Simulation summary

We ran r2SCAN-D4/SMD//B3LYP-D4 on the aqueous cleavage of the Ga-O bond of Ga(OH)2(H2O)-OGa(OH)2(H2O) (a cluster model of Ga2O3) by oxalic acid (3 further explicit waters, etchant at 1 mol/L, a path on which the metal first binds the new group) (remark: this method missed its lab check; the change with temperature is unreliable; the metal has fewer neighbors than in many solids, so may react far more easily than its film; the metal may hold too few waters; ωB97M-V's barriers on metals are below measured ones; forms with a further bridge, which can be much lower, were left out) and found that its common logarithm of the transition-state theory (TST) rate per bond per second in 1 molar etchant at 80 °C is 4.7. When the aqueous cleavage of the Si-O bond of SiF3-OSO2OH (a cluster model of SiO2 in sulfuric acid) by water (3 further explicit waters, in pure water, associative path) is calculated with ωB97M-V/C-PCM//B3LYP-D4 (remark: this method missed its lab check; the change with temperature is unreliable), the log10 of the reaction rate per bond in 1/s from the Eyring equation for pure water at 80 °C is 8.8 and the log10 of the reaction rate per bond in 1/s from the Eyring equation for pure water at 160 °C is 9.2.